1. α-cristobalite SiO2(101) with 4.9 single silanols per nm², band of the antisymmetric Si-O stretch of O bonded to two Si (one mode per cell) at the reacting site before the step O-SiMe3* + GaMe3 → O-GaMe2* + SiMe4 (earlier: SiMe3(NMe2) binds at O-H and loses NMe2 as HNMe2), 1.6 nm² cell: r2SCAN+rVV10 (remark: such values missed their lab check in r2SCAN+rVV10) harmonic frequency 1085 cm-1, ν̃_harm with H replaced by ²H 1085 cm-1
2. TiAl (titanium monoaluminide) in P4/mmm, #123, free-standing [100] nanowire (d = 1.01 nm), 4-atom-cell indexing, 20-atom period of composition Al10Ti10, T = 300 K, transport along the wire axis: RPBE on rescaled r2SCAN geometries (remark: not checked against measurements) ballistic conductance 3.28 G₀, ballistic conductance per unit area 0.307 ×10¹⁵ S/m², per-area ballistic conductance ratio (G/A)/(G/A)_bulk 0.362, electrical conductivity normalized to the bulk value for the same constant relaxation time 0.139, majority-spin fraction of the ballistic conductance 62 %
3. single zinc atom substituted into the ruthenium lattice 0.3 Å beneath the (10-11) face: rev-vdW-DF2 height of Zn relative to the top atomic plane of the clean surface -0.04 Å, shift of Zn from its lattice site 0.26 Å, nearest Zn–Ru separation 2.64 Å, q_Bader(Zn) 0.21 e, maximum host-atom displacement Δr_max 0.08 Å
4. SiHCl3* → SiHCl2* + Cl* on O-precovered, Si-terminated tetragonal MoSi2(112) (12.1 O/nm²), slab cell with a surface area of 1.24 nm²: harmonic transition-state theory on RPBE//rev-vdW-DF2 (remark: the surface itself rearranges; the layer has a lower arrangement that the search missed; may include a further rebuilding of the surface; the barrier may be too low, as DFT didn't follow the whole path) log10 of the reverse rate coefficient in s⁻¹ per surface site at 300 °C, for unit coverages of the reacting species 2.8
5. α-Al2O3 in R-3c, vanadium (V, which isn't a vacancy) on Al's site, net spin 1 μB at charge +1 and 2 μB at charge 0: DFT-HSE06 (0/+1) CTL above the VBM 2.68 eV, (0/+1) CTL below the CBM 5.44 eV
6. amorphous In-Ga-Zn-O (In:Ga:Zn = 1:2:1), In atom (bonded to 6 O; 3.64 Å from the defect) at interstitial H (charge -1; as a hydroxyl; nearest metals Ga at 2.5 Å, Ga at 2.5 Å, Ga at 2.8 Å, In at 2.8 Å and In at 3.0 Å): HSE06 on r2SCAN geometries (remark: such values missed their lab check, which had only other elements; a learned potential made the glass; it may ionize in a larger cell; metals trap two of the electrons, and in HSE06 such forms are almost never as stable as charge +1; includes a lasting rearrangement of the glass) ¹¹⁵In NMR quadrupolar coupling parameter C_Q 167 MHz
7. am-HfO2 with a surface F concentration of 6.7 at./nm², O atom (bonded to Mo, and to Hf of the surface; one of 2 alike) of intact adsorbed MoO2Cl2, 0.84 nm⁻² coverage: r2SCAN ΔSCF on r2SCAN+rVV10 geometries (remark: its lab check passed, but had no case like this; one small patch, and a learned potential made the glass; the surface is metastable, as it has a lower form; at best metastable, as a reacted form is lower; less sure, as electrons probably drifted into a level that the hole pulls down) O 1s core ionization energy (relative to the vacuum level of the surface with no adsorbate, calibrated using one experimental peak) 538.16 eV, O 1s core-level shift with respect to the substrate line 2.53 eV, screening component of the substrate-referenced oxygen 1s binding-energy shift -0.27 eV
8. HfZrO4 (hafnium zirconate) in Pc, #7, Ta_Hf center, N↑ − N↓ equivalent to 1 μB at q = -2 and 0 μB at q = -3: DFT-r2SCAN (remark: one charge is never the lowest (negative U); a lower electronic state was found; the host also self-traps holes; such energies were too low in their lab check) vertical emission energy for radiative capture of a hole by the defect in charge state -3 3.23 eV